- RuCp2 adsorbed on Si(111), with one F on each top Si atom, molecular adsorption, coverage 0.87 nm⁻²: r²SCAN+rVV10 (remark: the gap nearly closes, so it's sensitive to the cell and method; an idealized termination) shortest non-bonded adsorbate Ru to surface F distance 3.59 Å